{"formula": "4H-SiC", "sg": "P63mc", "case": "vanadium (V, which isn't a vacancy) on Si's site next to interstitial H, 4H polytype, charge 0, spin 1, on the quasi-cubic site of Si, about Cs symmetry, nucleus: V with 1 H at 1.74 Å and 5 C at 1.97 to 2.54 Å, part of the defect and with the most spin", "xc": "DD-PBE0 on HSE06 geometries", "remark": "transition-metal guests' couplings missed their lab check; the orbital term is left out, and may be large", "isotropic hyperfine constant a_iso of vanadium-51 [MHz]": -96.9, "⁵¹V anisotropic hyperfine coupling constant b (A_∥ = A_iso + 2b) [MHz]": 40.1}
{"formula": "a-InZnO (In:Zn = 5:1)", "case": "H atom (of a hydroxyl; nearest O at 0.968 and 2.17 Å; its O has Zn at 2.01 Å (which has 4 O), In at 2.17 Å (5 O)) at interstitial H (charge +1; as a hydroxyl; nearest metals Zn at 2.4 Å, In at 2.7 Å, In at 2.8 Å, In at 3.0 Å and In at 3.5 Å)", "xc": "LAK on r2SCAN geometries", "remark": "such values missed their lab check, which had only other elements; a learned potential made the glass", "²H NMR quadrupolar coupling parameter C_Q [MHz]": 0.296, "electric-field-gradient (EFG) asymmetry η": 0.02}
{"formula": "HfO₂ in the monoclinic P21/c phase, Sc substituting on 6.25% of cation sites and H on 3.12% of anion sites", "case": "stress-free, one quasi-random Hf30Sc2O62H2 cell", "xc": "PBEsol", "remark": "not checked against measurements", "ΔE relative to the polar Pca2_1 phase [meV per formula unit]": -64.8}
{"formula": "hydrogen interstitial defect in a-In-W-O, In/W = 5/1", "case": "165-atom sample no. 5", "xc": "r2SCAN + transition-state theory", "remark": "a learned potential made the glass; not checked against measurements", "D_H/D_D at 100 °C": 1.6, "D_H/D_D at 200 °C": 1.5, "D_H/D_D at 300 °C": 1.5, "D_H/D_D at 400 °C": 1.5}
{"formula": "otherwise clean AlAs(110)", "case": "reaction CH3* + H* → CH4(g) (recombinative desorption) at two top atoms that face each other across a trough (Al-CH3 and As-H), 1.36 nm² cell", "xc": "r2SCAN+rVV10", "remark": "this method missed its lab check on barriers", "activation energy [eV]": 1.02, "reverse activation barrier E_a,r with respect to the adsorbed products [eV]": 1.60}
{"formula": "interstitial B near the interface of SiO2 on Si3N4", "case": "1.1 Å into the amorphous Si3N4 from interface 2, bonded to 1 N + 2 O at charge +3, bonded to 1 N + 1 O + 1 Si at charge -1", "xc": "HISS", "remark": "one site in one model; includes a wider rearrangement of the stack; its rebonding leaves an atom further out short of a bond; the defect moves or rebonds away from this site; the same calculation in HSE06 missed its lab check", "effective correlation energy U (negative for negative-U behavior), charge state +2 [eV]": -1.31, "effective correlation energy U (negative for negative-U behavior), charge state +1 [eV]": 2.42}
{"formula": "(CH₃)₂NNH₂* → CH₃N(CH₂)NH₂* + H* on Ru(0001) precovered with 2.9 CH₂CHCH₂/nm²", "case": "1.02 nm² cell", "xc": "rev-vdW-DF2", "remark": "this method missed its lab check on clean surfaces' barriers", "activation barrier relative to the adsorbed reactant [eV]": 0.58, "ΔE_a,app (covered − clean), with gas-phase reference states [eV]": 0.75}
{"formula": "α-cristobalite SiO2(101) with 4.9 single silanols per nm²", "case": "band of the umbrella of CH3 bonded to Si (3 modes per cell) at the reacting site before the step O-SiMe3* + Si2Cl6 → O-Si(SiCl3)Cl2* + SiMe3Cl (earlier: SiMe3(NMe2) binds at O-H and loses NMe2 as HNMe2; SiCl3 = trichlorosilyl), 1.6 nm² cell", "xc": "r2SCAN+rVV10", "remark": "such values missed their lab check in r2SCAN+rVV10", "intensity-weighted mean harmonic frequency [cm⁻¹]": 1272, "harmonic frequency of the deuterated isotopologue (D replacing H) [cm⁻¹]": 1013}
{"formula": "(0001)-oriented wurtzite-phase ZnO, surface-hydroxylated to 5.6 bridging OH groups/nm²", "case": "N atom (in H8NSi3; bonded to 3 Si, and to Zn of the surface) of reacted trisilylamine (split into H8NSi3 (on O and Zn) and H (on Zn)), coverage 0.92 per nm²", "xc": "PBEsol ΔSCF on r2SCAN+rVV10 geometries", "remark": "not checked against measurements; the slab has an unscreened polarization field; other products may be lower", "E_B(N 1s) − E_B(N 1s of N bonded to 3 Si in gas-phase SiH₃(NSi₂H₆)) [eV]": -2.66}
{"formula": "monoclinic zirconium(IV) oxide", "sg": "P2₁/c, monoclinic", "case": "O vacancy, fourfold O site, charge +2, no free-carrier scattering, 1e20 defects/cm³, 300 K, relaxation-time approximation", "xc": "HSE06 (partly with r2SCAN force constants) + T-matrix and Boltzmann transport", "remark": "the same calculation in r2SCAN missed its lab check on dopants that give free carriers; the defect's scattering is probably a little low; the host's anharmonic force constants fit less well than usual; a lower structure may have been missed; this charge state may not be the stable one", "MFP at the 50% point of the phonon thermal conductivity accumulation function [nm]": 25}
{"formula": "a shorted capacitor of wurtzite Al0.67Sc0.33N (0001) between Ru(0001) electrodes", "case": "8 cation planes thick, ordered alloy with zigzag chains of the rarer cation, hcp Ru strained to fit the film, abrupt single-domain model, with 1/3 N added for each outermost cation at its top interface, polarized toward the top interface", "xc": "LDA on r2SCAN+rVV10 geometries", "remark": "not checked against measurements; includes any change in the interface's reconstruction", "energy of the N-enriched interface relative to the stoichiometric one (N₂ reservoir at 0 K, no corrections) [eV per N added]": -1.53}
{"formula": "cubic boron monoarsenide", "sg": "F4̄3m, cubic", "case": "substitutional Mn on the B site, with the pure elements as reservoirs", "xc": "HSE06", "remark": "a hybrid suits this metal reservoir poorly; not checked against measurements", "defect formation energy E^f for a mid-gap Fermi level [eV]": 2.07, "ground-state defect charge for E_F − E_V = E_g/2 [e]": -1, "energy of formation for net charge +1 with the electron chemical potential at the VBM [eV]": 2.11, "energy of formation for net charge 0 with the electron chemical potential at the VBM [eV]": 2.28, "energy of formation for net charge -1 with the electron chemical potential at the VBM [eV]": 2.98}
{"formula": "tungsten monocarbide (WC)", "sg": "P6̄m2, hexagonal", "case": "P at an interstitial site, most stable site, P taken from P2 gas", "xc": "r2SCAN+rVV10 on rescaled r2SCAN geometries", "remark": "not checked against measurements; the small cell strains the interstitial, raising its energy", "solution energy E_sol excluding zero-point energy [eV]": 4.92, "E_sol incl. r2SCAN ZPE [eV]": 4.98}
{"formula": "iridium interstitial in amorphous SiOCN with 11% hydrogen", "case": "charge +1, Fermi level at mid-gap, mean over cells' lowest sites", "xc": "HSE06 on r2SCAN geometries", "remark": "not checked against measurements; the glass is a bond-switching model", "E_sol (ref. free Ir atom) [eV]": -2.94}
{"formula": "the reaction CoCl2* → CoCl* + Cl* on Al/Co-terminated CoAl(110) precovered with 3.3 CH3CH(CH2)CH3 per nm²", "case": "0.91 nm² cell", "xc": "RPBE//rev-vdW-DF2", "remark": "this method puts whole depositions too far uphill", "ΔE_rxn (species adsorbed separately) [eV]": -1.22}
{"formula": "diffusion of the pair of substitutional S and a vacancy on Si sites along the Σ5 (210)[001] symmetric tilt grain boundary in fluorite NiSi2", "xc": "PBEsol", "remark": "not checked against measurements", "segregation energy of the defect from the NiSi₂ lattice interior (negative = trapped at the boundary) [eV]": -0.88}